formula; symmetry; system; theory; remark; result
cubic BAs; F-43m; vacancy of As, net spin 1 μB at charge 0 and 0 μB at charge -1; r²SCAN; "the same atoms are lower as another defect; the spin is unsure; may be a broken-symmetry spin state; such values missed their lab check"; "relaxation energy (charge 0, from the geometry of charge -1) 0.06 eV; Huang Rhys factor (charge 0, from the geometry of charge -1) 2.1; effective phonon energy (charge 0, along the 0/-1 configuration coordinate) 27 meV; relaxation energy (charge -1, from the geometry of charge 0) 0.06 eV; Huang Rhys factor (charge -1, from the geometry of charge 0) 2.1; effective phonon energy (charge -1, along the 0/-1 configuration coordinate) 27 meV"
an N vacancy with added H near the interface of Si3N4 on Si(001); -; 0.3 Å into the amorphous Si3N4 from interface 1; r²SCAN; "one site in one model; the defect moves or rebonds away from this site; the passivant doesn't stay bonded at the defect; includes a wider rearrangement of the stack; not checked against measurements"; passivation reaction energy (negative if exothermic) exchanging atoms with H2 molecules (Fermi level at mid-gap of Si) 0.58 eV